With optB88-vdW, we obtain for RuIr (#221) (remark: doubtful: it includes the strain energy of another functional's geometry) an E_form of 0.59 eV/atom.
With DFT (PBEsol), we obtain for Cu2TlSe2 (#139) a D(E) averaged from about 0.2 eV below to about 0.2 eV above E_F of 0.450 states/eV per atom, an intraband plasma frequency ω_p (isotropic average) of 3.306 eV, an ω_p (basal plane) of 3.711 eV, a Drude plasma frequency for light polarized along c of 2.288 eV, an orientationally averaged ρλ figure of merit of 20.87 10⁻¹⁶ Ω m² and a product of resistivity and electron mean free path in the ab plane of 16.34 10⁻¹⁶ Ω m².